DFT results

ZnMn<sub>3</sub>La<sub>2</sub>Ge<sub>4</sub> [No. 132]
functional: r2SCAN meta-GGA
B<sub>0</sub>: 79 GPa

Al<sub>3</sub>Pt<sub>2</sub>La [No. 12]
functional: r2SCAN meta-GGA
B<sub>0</sub>: 121 GPa

K<sub>2</sub>WO<sub>4</sub> (potassium tungstate) [No. 12]
functional: r2SCAN+rVV10
B<sub>0</sub>: 36 GPa

NaRbS [No. 129]
functional: r2SCAN meta-GGA
B<sub>0</sub>: 25 GPa

wurtzite-stannite SnHgAg<sub>2</sub>Se<sub>4</sub>
functional: DFT (PBEsol)
B<sub>0</sub>: 51 GPa

CaNa<sub>2</sub>Si<sub>4</sub> [No. 166]
functional: r2SCAN+rVV10
B<sub>0</sub>: 31 GPa

Bi<sub>2</sub>SnCd [No. 122]
functional: r2SCAN meta-GGA
B<sub>0</sub>: 36 GPa

Mo<sub>4</sub>InO<sub>6</sub> [No. 127]
functional: r2SCAN meta-GGA
B<sub>0</sub>: 172 GPa